With r²SCAN, we obtain for InGa3O6 (space group Cm) a m_h* along c of 0.66 m₀ and an effective hole mass parallel to b of 10 m₀.
Calculations on Rb2NaBiCl6 (space group P2_1/c) with r²SCAN+rVV10 yield a hole effective mass perpendicular to the ab plane of 4.2 m₀, an effective hole mass parallel to b of 7.4 m₀ and a hole eff. mass (a direction) of 11 m₀.
Calculations on InAsS4 (space group I-4) with r²SCAN+rVV10 yield a hole effective mass in the ab plane of 1.4 m₀ and a m_h* along c of 0.91 m₀.
Calculations on PdZrTe2 (space group P3m1) with r²SCAN+rVV10 yield a hole effective mass in the ab plane of 0.54 m₀ and a m_h* along c of 0.21 m₀.
With r²SCAN+rVV10, we obtain for C6H8Cu2I2N2 (space group P-1) a hole mass m_h at 7° off the b-axis of 3.0 m₀, a hole band mass in a direction inclined at 15° to [100] of 7.8 m₀ and a m_h* (3° from c*) of 45 m₀.
With r²SCAN+rVV10, we obtain for Tl2PbZrS4 (space group C2/c) a m_h at 5° to the (100) plane normal of 0.25 m₀, an effective hole mass parallel to b of 0.50 m₀ and an effective mass of holes at 5° to the c-axis of 0.62 m₀.
Calculations on CmFeAsO (space group P4/nmm) with r²SCAN yield a hole effective mass in the ab plane of 0.48 m₀ and a m_h* along c of 8.5 m₀.
With r²SCAN, we obtain for Rb3LiZn2F8 (space group P-3m1) a hole effective mass in the ab plane of 6.1 m₀.
With r²SCAN+U, we obtain for Ca4MnF10 (space group R-3m) a hole effective mass in the ab plane of 3.4 m₀.
With r²SCAN+U+rVV10, we obtain for Ni2MnBr6 (space group C2/m) an effective hole mass parallel to b of 0.52 m₀.
Calculations on Rb2FeTe3O12 (space group R-3m) with r²SCAN yield a hole effective mass in the ab plane of 3.1 m₀.
Calculations on NaLi4ReO6 (space group C2/m) with r²SCAN yield an effective hole mass parallel to b of 2.1 m₀, an effective mass of holes at 19° to the c-axis of 4.0 m₀ and a m_h at 19° to the (100) plane normal of 12 m₀.
With r²SCAN, we obtain for Dy4Si2O7S3 (space group I4_1/amd) a hole effective mass in the ab plane of 4.2 m₀ and a m_h* along c of 3.0 m₀.
Calculations on SrCa2Sb2 (space group P-3m1) with r²SCAN+rVV10 yield a hole effective mass in the ab plane of 1.8 m₀ and a m_h* along c of 0.28 m₀.
With r²SCAN+rVV10, we obtain for SrAlSb2 (space group C2/c) an effective hole mass parallel to b of 0.39 m₀, a hole eff. mass (a direction) of 0.45 m₀ and a hole effective mass perpendicular to the ab plane of 7.1 m₀.
With r²SCAN+U, we obtain for ZrWO4 (space group I4_1/amd) a hole effective mass in the ab plane of 2.0 m₀ and a m_h* along c of 5.6 m₀.
Calculations on C10H10N4O8U (space group P-1) with r²SCAN+rVV10 yield a hole band mass in a direction inclined at 2° to [100] of 3.0 m₀ and a hole mass m_h at 20° off the b-axis of 38 m₀.
Calculations on Y3GaS6 (space group Cmc2_1) with r²SCAN yield a hole eff. mass (a direction) of 0.48 m₀, a m_h* along c of 0.86 m₀ and an effective hole mass parallel to b of 29 m₀.
With r²SCAN+rVV10, we obtain for CaAu2GeSe2S2 (space group C2) an effective hole mass parallel to b of 0.39 m₀, a m_h at 7° to the (100) plane normal of 0.52 m₀ and an effective mass of holes at 7° to the c-axis of 2.1 m₀.
Calculations on Rb2CuCoF6 (space group Cmmm) with r²SCAN+U yield an effective hole mass parallel to b of 4.9 m₀, a m_h* along c of 5.5 m₀ and a hole eff. mass (a direction) of 38 m₀.
With r²SCAN+U+rVV10, we obtain for HgVBr2 (space group P2/c) an effective hole mass parallel to b of 0.58 m₀, a m_h* along c of 0.65 m₀ and a hole eff. mass (a direction) of 5.2 m₀.
With r²SCAN+rVV10, we obtain for CsRbPtTe2 (space group Imm2) an effective hole mass parallel to b of 0.78 m₀, a hole eff. mass (a direction) of 0.87 m₀ and a m_h* along c of 4.0 m₀.
With r²SCAN, we obtain for Sr4GaNbO8 (space group P2_1/c) an effective hole mass parallel to b of 4.4 m₀, a hole effective mass at 31° from [10−1] of 8.8 m₀ and a hole effective mass at 20° from [101] of 31 m₀.
Calculations on HgO2 (space group Pbca) with r²SCAN+rVV10 yield an effective hole mass parallel to b of 0.73 m₀, a hole eff. mass (a direction) of 1.1 m₀ and a m_h* along c of 2.7 m₀.